[DD-PBE0] amorphous gallium zinc oxide (1:2 Ga:Zn) with one O replaced by Cl, fourfold O site in the pristine host, with Ga at 1.89 Å and Zn at 1.96, 2.01 and 2.02 Å (remark: a learned potential made the glass; not checked against measurements; one site in one model): Fermi level, counted upwards from the conduction band minimum, at which the ion takes two electrons and parts into a neutral O vacancy and a distant ion (charge +1) = -0.20 eV